Simulation summary

With RPBE + defect scattering theory, we obtain for Re on Rh's site in Rh (Fm-3m) a residual resistivity per atomic percent in the dilute limit of 1.71 μΩ cm per at.%.
With PBEsol + defect scattering theory, we obtain for an Al-on-Pd antisite in Pd₂Al₃ (P-3m1) (remark: not checked against measurements) a Δρ0,avg/c in the dilute limit of 7.44 μΩ cm per at.%.
With r2SCAN + defect scattering theory, we obtain for interstitial F in RhAl (Pm-3m) (remark: not checked against measurements) a residual resistivity per atomic percent in the dilute limit of 8.25 μΩ cm per at.%.
Calculations on Al-site Ti in copper dialuminide (CuAl₂) (I4/mcm) with LAK + defect scattering theory (remark: not checked against measurements) yield a Δρ0,avg/c in the dilute limit of 11.2 μΩ cm per at.%.